ZrGeO4 (I41/a)
functional: r2SCAN
lowest optical phonon at the zone centre (negative if imaginary): 169.3 cm⁻¹
mean electronic relative permittivity: 4.529
long-wavelength refractive index (mean over directions): 2.128
birefringence (extraordinary less ordinary index): -0.058

Cs<sub>2</sub>GeP<sub>2</sub> (No. 72), (100) biaxial strain, ε = -1.2%
functional: HSEsol+SOC
lowest optical phonon at the zone centre (negative if imaginary): 41.66 cm⁻¹

BaScGeF (No. 129), using the BaAlGeF cell parameters
functional: r2SCAN
lowest optical phonon at the zone centre (negative if imaginary): 79.45 cm⁻¹

MgZr2Al (P4/mmm)
functional: EAM (force field)
lowest optical phonon at the zone centre (negative if imaginary): 72.16 cm⁻¹

Fe<sub>4</sub>Co<sub>5</sub> (No. 139), using the Fe<sub>4</sub>Pd<sub>5</sub> cell parameters
functional: MACE-MPA-0 (machine-learned potential)
lowest optical phonon at the zone centre (negative if imaginary): 90.00 cm⁻¹

AgZnScSe3 (Cm)
functional: HSE06
lowest optical phonon at the zone centre (negative if imaginary): 37.01 cm⁻¹

LaIr<sub>2</sub>B<sub>2</sub>N (No. 139), under uniaxial strain of +1.6% in the [001] direction
functional: r2SCAN
lowest optical phonon at the zone centre (negative if imaginary): 102.1 cm⁻¹

ordered BiTe<sub>0.5</sub>S<sub>0.5</sub> (No. 160)
functional: LDA
lowest optical phonon at the zone centre (negative if imaginary): -28.33 cm⁻¹

CsZnAs (No. 194)
functional: vdW-DF-cx
lowest optical phonon at the zone centre (negative if imaginary): 40.41 cm⁻¹

H<sub>4</sub>SnP<sub>2</sub>F<sub>2</sub> (No. 12)
functional: HSE06+D3(BJ)
lowest optical phonon at the zone centre (negative if imaginary): 70.25 cm⁻¹

ordered Sr<sub>0.5</sub>Ca<sub>1.5</sub>Ag<sub>3</sub>Ge (No. 160)
functional: PET-MAD-S 1.6 (machine-learned potential)
lowest optical phonon at the zone centre (negative if imaginary): 47.95 cm⁻¹

PdTe<sub>5</sub> (No. 10), +5.4% shear, axes [100] and [010]
functional: r2SCAN
lowest optical phonon at the zone centre (negative if imaginary): 46.34 cm⁻¹

TiWCrC<sub>3</sub> (No. 156)
functional: r2SCAN
lowest optical phonon at the zone centre (negative if imaginary): 82.03 cm⁻¹

thortveitite-type Co<sub>2</sub>P<sub>2</sub>O<sub>7</sub>
functional: HISS
lowest optical phonon at the zone centre (negative if imaginary): 103.1 cm⁻¹

SrPdNi (No. 74)
functional: r2SCAN
lowest optical phonon at the zone centre (negative if imaginary): 90.22 cm⁻¹

chalcopyrite CdSnAs<sub>2</sub> (No. 122), (100) biaxial strain, ε = -1.5%
functional: PET-OMat-S (machine-learned potential)
lowest optical phonon at the zone centre (negative if imaginary): 35.82 cm⁻¹

Zr<sub>3</sub>S<sub>2</sub>Se<sub>4</sub> (No. 164)
functional: PET-MAD-S 1.6+D3(BJ) (machine-learned potential)
lowest optical phonon at the zone centre (negative if imaginary): 21.30 cm⁻¹

HgBeZn2S2Se2 (P2), +3% shear strain between [001] and [010]
functional: PBEsol
lowest optical phonon at the zone centre (negative if imaginary): 47.00 cm⁻¹

CsSrH2F (P4/mmm), at 1.5 GPa
functional: r²SCAN+D3(BJ)-ATM
lowest optical phonon at the zone centre (negative if imaginary): 58.02 cm⁻¹
mean electronic relative permittivity: 2.829
long-wavelength refractive index (mean over directions): 1.682
birefringence (extraordinary less ordinary index): -0.005

TaVIr6Al4 (I4/mmm), +2.4% uniaxial strain along [001], other dimensions held
functional: PBEsol
lowest optical phonon at the zone centre (negative if imaginary): 83.63 cm⁻¹

BaSrZn<sub>2</sub>SiAl (No. 156)
functional: PBEsol
lowest optical phonon at the zone centre (negative if imaginary): 67.70 cm⁻¹
resistivity from phonons at 300 K (in the basal plane): 40.76 μΩ cm
resistivity from phonons at 300 K (along c): 482.3 μΩ cm
electron-phonon coupling constant λ: 0.630
electrons' mean free path at 300 K: 3.757 nm

chalcopyrite CuGaTe<sub>2</sub> (No. 122)
functional: MACE-MPA-0+D3(BJ) (machine-learned potential)
lowest optical phonon at the zone centre (negative if imaginary): 56.98 cm⁻¹

Pd<sub>7</sub>Cu (No. 225)
functional: PET-OMat-S (machine-learned potential)
lowest optical phonon at the zone centre (negative if imaginary): 81.00 cm⁻¹

In2Al2AsBi3 (R3m)
functional: r2SCAN
lowest optical phonon at the zone centre (negative if imaginary): 24.40 cm⁻¹